{"formula": "Mg2ZrZn", "sg": "P4mm", "xc": "r2SCAN meta-GGA", "electronic density of states at the Fermi level N(E_F) [per eV per atom]": 0.49}